Computed values

monoclinic ScIn4AlN6 (Cm, no. 8), +2% uniaxial deformation along [100], cell otherwise fixed by PBE => energy relative to the unstrained structure 3.725 meV/atom, uniaxial tensile stress (negative in compression) 4.192 GPa
Sn2Te3S (Cm), -1.5% biaxial strain in the (010) plane by r2SCAN+D3(BJ) => average DOS within approximately ±0.4 eV of the Fermi level 0.363 states/eV per atom, energy relative to the unstrained structure 2.278 meV/atom, average in-plane normal stress (+ tensile, − compressive) -0.694 GPa
rhombohedral ScCuO2 by PBE+U (remark: doubtful) => hole effective mass mh* harmonically averaged over directions 1.705 m_0
CdO (P4/nmm), on the lattice of SnO by rev-vdW-DF2 => lowest optical phonon frequency at Γ (imaginary shown as negative) -217.2 cm⁻¹
rhombohedral GaInNAs (R3m, no. 160), at 1 GPa by rVV10 => volume per atom 18.9 Å3/atom
monoclinic YSc4GaN6 (Cm, no. 8), biaxial ε∥ = +1%, (100) plane by r2SCAN => hole effective mass mh* harmonically averaged over directions 0.425 m_0, energy relative to the unstrained structure 2.909 meV/atom, average in-plane normal stress (+ tensile, − compressive) 4.212 GPa
paraelectric SnPS3, biaxial ε∥ = +1.5%, (001) plane by PBE => calculated smallest valence-to-conduction band gap at the same k-point 1.938 eV
orthorhombic VWO5 (Pmma, no. 51) by PBE => calculated band gap Eg 0.00 eV
hexagonal CaPt5 (P6/mmm, no. 191) by AM05 => calculated band gap Eg 0.00 eV
rhombohedral In5Ga2P4As3 (R3m, no. 160), biaxial ε∥ = +2%, (11-20) plane by PBE => c 73.64 Å, crystal density 4.684 g/cm^3, mean NN distance 2.568 Å, shortest Ga–neighbor distance in the first coordination shell 2.518 Å, first-shell Ga bond distance (max.) 2.573 Å, ε⊥ (normal to the (11-20) plane) -1.221 %
tetragonal LiTlSn2As4 (I-4, no. 82), at 3 GPa by PBE0@PBE => calculated smallest valence-to-conduction band gap at the same k-point 1.190 eV
SrRuO3 (Cmcm) by rSCAN (remark: doubtful: the k-mesh, or the interpolation on it, may be too coarse) => total DOS at the Fermi energy 0.381 states/eV per atom
In2Te3, sheet, -2% biaxial strain in its plane by PBEsol (remark: doubtful) => energy relative to the unstrained structure 8.123 meV/atom
β-trimagnesium diarsenide (P-3m1, no. 164), biaxial ε∥ = +2%, (10-10) plane by PBE+D3(BJ) => hole effective mass mh* harmonically averaged over directions 0.154 m_0, energy relative to the unstrained structure 6.606 meV/atom, average in-plane normal stress (+ tensile, − compressive) 1.700 GPa
tetragonal Na2MgF4 (I4/mmm, no. 139) by GW (G0W0@PBE) => calculated band gap Eg 10.16 eV
tetragonal YAg2GaH8 (I-4, no. 82) by PET-MAD-S 1.6 (machine-learned potential) => Hill-averaged shear modulus GH 16.25 GPa, aggregate Young's modulus Y (VRH) 44.00 GPa, C11 61.56 GPa, C12 41.54 GPa, C13 42.43 GPa, C33 80.60 GPa
SrPbSn2O6 (I-42m) by PBE0@PBE => calculated smallest valence-to-conduction band gap at the same k-point 4.293 eV
rhombohedral Ga4AlP2As3 (R3m, no. 160) by LDA => hole effective mass mh* harmonically averaged over directions 0.155 m_0
AgAuSn8 (C222) by PW91 => calculated band gap Eg 0.00 eV
Ruddlesden-Popper distrontium titanate by HSE03 => calculated smallest valence-to-conduction band gap at the same k-point 3.358 eV
hexagonal WSeTe (P6_3mc, no. 186) by rVV10 => Hill-averaged shear modulus GH 31.95 GPa, aggregate Young's modulus Y (VRH) 78.03 GPa, C11 147.1 GPa, C12 30.07 GPa, C13 14.64 GPa
trigonal GaBP2 (P3m1, no. 156), biaxial ε∥ = +0.8%, (0001) plane by PBEsol => lattice constant a 3.516 Å, c 5.895 Å, crystal density 3.749 g/cm^3, mean NN distance 2.081 Å, shortest P–neighbor distance in the first coordination shell 1.976 Å, first-shell P bond distance (max.) 2.334 Å
tetragonal Li2YInO4 (I-4m2, no. 119) by HSEsol => calculated smallest valence-to-conduction band gap at the same k-point 4.565 eV
NbMoSe3S (P3m1), -1.5% biaxial strain in the (0001) plane by GFN1-xTB (tight binding) => volume per atom 17.7 Å3/atom
monoclinic Sn2Sc2Se5 (Cm, no. 8) by AM05 => volume per atom 25.4 Å3/atom
orthorhombic Ba4Sc2Co2O9 (Fmmm, no. 69) by PBE+U => net magnetic moment μ 0.00 Bohr magnetons per atom
monoclinic K2SnGeCl6 (Pm, no. 6), +1.5% (100) biaxial strain, out-of-plane dimension fixed by LDA => calculated band gap Eg 3.02 eV
inverse perovskite Ba3PbO (Pm-3m), -1.6% biaxial strain in the (001) plane by r2SCAN+D3(BJ) => calculated band gap Eg 0.00 eV
tetragonal zircon bismuth vanadium tetraoxide, at 12 GPa by PBEsol => lattice constant a 7.068 Å, c 6.315 Å, crystal density 6.820 g/cm^3, mean NN distance 1.795 Å, shortest O–neighbor distance in the first coordination shell 1.697 Å, first-shell O bond distance (max.) 1.697 Å; vs experimental value: BiVO4 (dreyerite, I41/amd) at ambient pressure: density = 6.25 g/cm³ (X-ray); BiVO4 (dreyerite, zircon type, I41/amd) at ambient pressure: a = 7.303 Å (single crystal, X-ray diffraction)
hexagonal Ta4AlC3 (P6_3/mmc, no. 194) by rev-vdW-DF2 => average DOS within approximately ±0.4 eV of the Fermi level 0.296 states/eV per atom
Bi3SbSe6, sheet by PBE (remark: doubtful) => valence band maximum below the vacuum level 5.83 eV
cubic Cs3YBr6 (Fm-3m, no. 225) by HSE06 => calculated smallest valence-to-conduction band gap at the same k-point 5.142 eV